Crystal	Space group	System	Theory	Remark	Result
Al6Ca2SrC6(0001) surface	P-3m1, #164	-	the study of adsorption in HSE06 (starting from r²SCAN's structures)	-	hybrid-DFT (HSE06) adsorption energy for *H -1.10 eV
half-Heusler PdYSb(100) surface	-	-	the study of adsorption in HSE06 (starting from r²SCAN+rVV10's structures)	at this coverage	hybrid-DFT (HSE06) adsorption energy for *H 0.36 eV
Pt2Si	I4/mmm	(101) surface	the study of adsorption in HSE06 (starting from r²SCAN's structures)	-	hybrid-DFT (HSE06) adsorption energy for *H 0.03 eV; hybrid-DFT (HSE06) adsorption energy for *S -0.31 eV; difference in adsorption energies (H minus S) at the HSE06 level 0.33 eV
Zn2CuNi(102) surface	P4/mmm, #123	-	the study of adsorption in HSE06 (starting from r²SCAN's structures)	-	hybrid-DFT (HSE06) adsorption energy for *H -0.56 eV; adsorption energy E_ads of CH3 calculated with the HSE06 hybrid functional 1.05 eV; difference in adsorption energy (H minus CH3) at the HSE06 level -1.60 eV
YAu3Zn2	Pmmn	(012) surface	the study of adsorption in HSE06 (starting from r²SCAN's structures)	-	hybrid-DFT (HSE06) adsorption energy for *H -0.32 eV; adsorption energy E_ads of CO calculated with the HSE06 hybrid functional -0.58 eV; difference in adsorption energy (H minus CO) at the HSE06 level 0.26 eV
AlRh2S4	C2/m	(100) surface	the study of adsorption in HSE06 (starting from r²SCAN+rVV10's structures)	-	hybrid-DFT (HSE06) adsorption energy for *H -0.90 eV; hybrid-DFT (HSE06) adsorption energy for *S -0.63 eV; difference in adsorption energies (H minus S) at the HSE06 level -0.28 eV
TaGe(110) surface	P213, #198	-	the study of adsorption in HSE06 (starting from r²SCAN's structures)	-	hybrid-DFT (HSE06) adsorption energy for *H -0.99 eV; hybrid-DFT (HSE06) adsorption energy for *Cl -2.03 eV; difference in adsorption energies (H minus Cl) at the HSE06 level 1.04 eV
Zr3TaN4	Pm-3m	(100) surface	the study of adsorption in HSE06 (starting from r²SCAN's structures)	-	hybrid-DFT (HSE06) adsorption energy for *H -0.71 eV; hybrid-DFT (HSE06) adsorption energy for *N 0.22 eV; difference in adsorption energies (H minus N) at the HSE06 level -0.92 eV
Mg2SrN2(01-11) surface	P-3m1, #164	-	the study of adsorption in HSE06 (starting from r²SCAN's structures)	at this coverage	hybrid-DFT (HSE06) adsorption energy for *H -0.25 eV
BiScO4	P2/c	(11-1) surface	the study of adsorption in HSE06 (starting from r²SCAN's structures)	-	hybrid-DFT (HSE06) adsorption energy for *H -2.81 eV
Zn3AuCu2(132) surface	Immm, #71	-	the study of adsorption in HSE06 (starting from r²SCAN's structures)	-	hybrid-DFT (HSE06) adsorption energy for *H -0.12 eV; adsorption energy E_ads of CO calculated with the HSE06 hybrid functional -0.31 eV; difference in adsorption energy (H minus CO) at the HSE06 level 0.19 eV
copper indium sulfide(010) surface	Cm, #8	-	the study of adsorption in HSE06 (starting from r²SCAN's structures)	at this coverage	hybrid-DFT (HSE06) adsorption energy for *H 0.35 eV
VRb2Se3(11-1) surface	C2/m, #12	slab: large	the study of adsorption in HSE06 (starting from r²SCAN's structures)	-	hybrid-DFT (HSE06) adsorption energy for *H -0.03 eV
Pt2GeAsS2(001) surface	P21, #4	-	the study of adsorption in HSE06 (starting from r²SCAN's structures)	at this coverage	hybrid-DFT (HSE06) adsorption energy for *H -0.25 eV
AlGaZnSiAs4(102) surface	P-421m, #113	slab: large	the study of adsorption in HSE06 (starting from r²SCAN's structures)	-	hybrid-DFT (HSE06) adsorption energy for *H -0.20 eV
In2Hf2C(0001) surface	R-3m, #166	-	the study of adsorption in HSE06 (starting from r²SCAN's structures)	-	hybrid-DFT (HSE06) adsorption energy for *H 0.26 eV
Ag5Sc(0001) surface	P-62m, #189	-	the study of adsorption in HSE06 (starting from r²SCAN's structures)	-	hybrid-DFT (HSE06) adsorption energy for *H -0.30 eV; adsorption energy E_ads of CO calculated with the HSE06 hybrid functional -0.81 eV; difference in adsorption energy (H minus CO) at the HSE06 level 0.51 eV
tetrapalladium sulfide(112) surface	P-421c, #114	-	the study of adsorption in HSE06 (starting from r²SCAN's structures)	-	hybrid-DFT (HSE06) adsorption energy for *H -0.67 eV
Ti2ON(10-14) surface	R-3m, #166	-	the study of adsorption in HSE06 (starting from r²SCAN's structures)	-	hybrid-DFT (HSE06) adsorption energy for *H -0.41 eV
K2VSbSe2S3	P21/m	(011) surface	the study of adsorption in HSE06 (starting from r²SCAN+rVV10's structures)	-	hybrid-DFT (HSE06) adsorption energy for *H -0.25 eV
Ti2ScAgTe6(0001) surface	P-31m, #162	-	the study of adsorption in HSE06 (starting from r²SCAN's structures)	-	hybrid-DFT (HSE06) adsorption energy for *H 0.93 eV; adsorption energy E_ads of CO calculated with the HSE06 hybrid functional -0.58 eV; difference in adsorption energy (H minus CO) at the HSE06 level 1.51 eV
WNi3	I4/mmm	(112) surface	the study of adsorption in HSE06 (starting from r²SCAN's structures)	-	hybrid-DFT (HSE06) adsorption energy for *H -0.99 eV; hybrid-DFT (HSE06) adsorption energy for *Cl -1.93 eV; difference in adsorption energies (H minus Cl) at the HSE06 level 0.94 eV
Zn2Mo2Ti5C6(0001) surface	P-3m1, #164	slab: large	the study of adsorption in HSE06 (starting from r²SCAN's structures)	-	hybrid-DFT (HSE06) adsorption energy for *H -0.14 eV
MoP	P-6m2	(10-11) surface	the study of adsorption in HSE06 (starting from r²SCAN's structures)	-	hybrid-DFT (HSE06) adsorption energy for *H -0.87 eV; hybrid-DFT (HSE06) adsorption energy for *N -0.49 eV; difference in adsorption energies (H minus N) at the HSE06 level -0.38 eV